Formula; Case; Method; Remark; Result
Cl-terminated Si(100)-(2×1) (one Cl per dimer atom); etch step (*Si)2(*SiCl)SiCl + H2O(g) → (*Si)2(*SiCl)Si(OH) + HCl(g) (H2O replacing Cl), lateral cell size: 1.18 nm²; transition-state theory on rev-vdW-DF2//r2SCAN+rVV10; r2SCAN+rVV10 missed its lab check on barriers; "decadic logarithm of the barrier-crossing frequency per vacant site in s⁻¹ from the gas at 1 Torr and 25 °C -5.7; decadic logarithm of the barrier-crossing frequency per vacant site in s⁻¹ from the gas at 1 Torr and 250 °C -2.5; decadic logarithm of the barrier-crossing frequency per vacant site in s⁻¹ from the gas at 1 Torr and 600 °C -0.7; decadic logarithm of the barrier-crossing rate constant in s⁻¹ from the adsorbed state at 25 °C -0.4; decadic logarithm of the barrier-crossing rate constant in s⁻¹ from the adsorbed state at 250 °C 4.9; decadic logarithm of the barrier-crossing rate constant in s⁻¹ from the adsorbed state at 600 °C 7.6"
trimethylsilylated amorphous SiO2 (2.1 OSi(CH3)3 nm⁻², 2.1 OH nm⁻²); etch step (*O)3Si(OH) + HCl(g) → (*O)2SiCl(OH) + *OH (HCl breaking the Si-O back bond), four-coordinate Si site, Si-O = 1.61/1.61/1.62/1.65 Å in the initial state, 1.65 Å bond dissociates, 1.45 nm² periodic cell; transition-state theory on r2SCAN+rVV10; "this method missed its lab check on barriers; one patch of a glass that a learned potential made; one site of one small amorphous model; the reference surface relaxed to a lower form"; "decadic logarithm of the barrier-crossing frequency per vacant site in s⁻¹ from the gas at 1 Torr and 25 °C -27.6; decadic logarithm of the barrier-crossing frequency per vacant site in s⁻¹ from the gas at 1 Torr and 250 °C -14.8; decadic logarithm of the barrier-crossing frequency per vacant site in s⁻¹ from the gas at 1 Torr and 600 °C -8.0; decadic logarithm of the barrier-crossing rate constant in s⁻¹ from the adsorbed state at 25 °C -22.4; decadic logarithm of the barrier-crossing rate constant in s⁻¹ from the adsorbed state at 250 °C -7.6; decadic logarithm of the barrier-crossing rate constant in s⁻¹ from the adsorbed state at 600 °C 0.2"
Si0.5Ge0.5(100)-(2×1), with one Cl on each dimer atom; "etch step (*Ge)(*Si)SiCl2 + HCl(g) → (*Si)SiCl3 + *GeH (HCl breaking the Si-Ge back bond; once the site has reacted with 1 HCl), 1.22 nm² cell"; transition-state theory on r2SCAN+rVV10; "this method missed its lab check on barriers; includes the strain of a crowded layer; one random arrangement of the alloy"; "common logarithm of the reaction frequency per free site in s⁻¹ at 25 °C, gas supplied at 1 Torr -21.4; common logarithm of the reaction frequency per free site in s⁻¹ at 250 °C, gas supplied at 1 Torr -11.2; common logarithm of the reaction frequency per free site in s⁻¹ at 600 °C, gas supplied at 1 Torr -5.6; common logarithm of the elementary-step rate constant in s⁻¹ at 25 °C, referenced to the adsorbed state -15.1; common logarithm of the elementary-step rate constant in s⁻¹ at 250 °C, referenced to the adsorbed state -4.0"
clean GaAs(001) with the β2(2×4) reconstruction; reaction H2O(g) → OH* + H* (dissociative adsorption) at the two atoms of one dimer (bare As and bare As), top-layer dimer, 2.55 nm² cell; transition-state theory on HSE06-D3(BJ)//r2SCAN+rVV10; r2SCAN+rVV10 missed its lab check on barriers; "log10 of the number of barrier crossings per second per free site from the gas at 1 Torr, 400 °C -13.4; log10 of the number of barrier crossings per second per free site from the gas at 1 Torr, 550 °C -10.3; log10 of the number of barrier crossings per second per free site from the gas at 1 Torr, 700 °C -8.2; log k (base 10, s⁻¹) referenced to the adsorbed state, T = 400 °C -8.8; log k (base 10, s⁻¹) referenced to the adsorbed state, T = 550 °C -4.7; log k (base 10, s⁻¹) referenced to the adsorbed state, T = 700 °C -1.9"
otherwise H-covered Ge(001) with a (2×1) reconstruction; reaction SiHCl3(g) → SiHCl2* + Cl* (dissociative adsorption) at the two atoms of one dimer (bare Ge and bare Ge), 2.56 nm² simulation cell; transition-state theory on RPBE//r2SCAN+rVV10; r2SCAN+rVV10 missed its lab check on barriers; "log10 of the number of barrier crossings per second per free site from the gas at 1 Torr, 300 °C -5.5; log10 of the number of barrier crossings per second per free site from the gas at 1 Torr, 400 °C -4.6; log10 of the number of barrier crossings per second per free site from the gas at 1 Torr, 500 °C -3.8"